DFT results

Calculations on a neutral vacant Si site (Va$_{\mathrm{Si}}$) in monoclinic Ge6 Si1 (C2/m) (56-atom cell) with DFT (PBE) yield a mean outward shift of the defect site's first shell of neighbours of -0.524 Å and a largest shift of a host atom of 1.817 Å. With r2SCAN+rVV10, we obtain for a neutral Te vacancy (site 1 of 3) in Mo2SeTe3 (P3m1) (24-atom cell) a mean outward shift of the defect site's first shell of neighbours of -0.086 Å and a largest shift of a host atom of 0.108 Å.